- SnPb3F12 (space group No. 123): PBEsol harmonic average of the effective mass of holes over crystal directions 0.832 mₑ, alloy formation enthalpy from the Fm-3m parent compounds SnF3 and PbF3 -100.5 meV/atom
- CrIr2Rh (space group Ama2), (100) surface, 8.5 Å film: r2SCAN+rVV10 (remark: doubtful) net spin moment 0.43 μ_B/atom
- Cd2Si2PAs3 (space group C2): r2SCAN conduction-band effective mass 0.12 mₑ
- InAlSb2 (space group No. 160), neutral Sb vacancy (next to 1 Al and 3 In), periodic cell with 32 atoms: r2SCAN average outward relaxation of the first-neighbor shell around the defect -0.229 Å, largest displacement of a host atom 0.379 Å
- hafnium diboride, film with its surfaces parallel to the (10-11) planes, about 15 Å thick, with titanium in place of the outermost hafnium: PBEsol average distance from each atom to its closest neighbor 1.999 Å, vertical distance between the top and bottom atoms 13.19 Å, nearest-neighbor distance between a substituted site and the rest of the film 2.336 Å
- LaPt2ZnSi(100) surface (space group No. 129), 8.4 Å thick film: HSE06 workfunction 3.58 eV
- ZrPd6Ga (space group No. 123): r2SCAN density of electronic states g(E) within roughly 0.4 eV on either side of the Fermi level 0.386 states/eV per atom
- 1T-hafnium ditelluride (space group No. 164): LDA density of electronic states g(E) within roughly 0.4 eV on either side of the Fermi level 0.280 states/eV per atom